{"compound": "near-surface diffusion of F away from the bulk in Al/Rh-terminated RhAl(110)", "system": "the most weakly bound atom of an adsorbed layer of 10.6 F atoms/nm² (8 per cell), with the others left on the surface, from its most stable site 2.15 to 4.3 Å deep to that on the surface", "method": "rev-vdW-DF2 + harmonic transition-state theory", "remark": "not checked against measurements; the layer reconstructs the surface, and other reconstructions may be lower; metastable, as a structure with a displaced host atom lies over 1 eV lower", "log10 k (k in s⁻¹) at 200 °C": 10.4, "log10 k (k in s⁻¹) at 300 °C": 10.8, "log10 k (k in s⁻¹) at 400 °C": 11.0}